Formula; Case; Theory; Remark; Principal component of A(¹⁷⁷Hf) with the smallest absolute value [MHz]; ¹⁷⁷Hf A-tensor eigenvalue of intermediate magnitude [MHz]; ¹⁷⁷Hf principal hyperfine coupling constant (largest in magnitude) [MHz]
baddeleyite-type hafnium dioxide; vacancy–In complex (V_O–In_Hf), charge -2, spin 1/2, on the O site with 3 Hf at a mean 2.08 Å, about C1 symmetry, nucleus: Hf with 7 O at 2.04 to 2.26 Å, 5.8 Å from the atom with the most spin; HSE06; "hardly checked against measurements for such a metal; the orbital term is left out, and may be large; the isotropic part lacks core polarization"; 9.04; 9.73; 10.4